MgGa2Se4 (space group P-42m) / HSE06 / heat of formation: -0.91 eV per atom
TiNb5Al2C4 (space group P-3m1), Al_C^0 defect (next to 6 Nb), pure-element reservoirs, 48-atom supercell / r²SCAN / formation energy: 5.73 eV